First-principles data

We ran at 800 nm, r2SCAN carried to HSE06's gap by Miller's rule on ZnIO₆N (#143) (wavelength: 800) and found that its maximum phase-matched effective nonlinear coefficient at 800 nm is 2.32 pm/V, its squared phase-matched non-linear coefficient over refractive index cubed at 800 nm is 0.87 pm²/V², its powder-averaged SHG coefficient at 800 nm is 3.72 pm/V and its largest second-harmonic d coefficient for all-parallel polarisations at a fundamental wavelength of 800 nm is 4.79 pm/V.